- initially bare Si(100), with buckled dimers (p(2×2)), after adsorbing 1.7 I per nm², 1.18 nm² cell: rev-vdW-DF2//r²SCAN+rVV10 (remark: r2SCAN+rVV10 missed its lab check on level shifts) change in vacuum level on surface modification, aligned to the potential in the slab interior 0.12 eV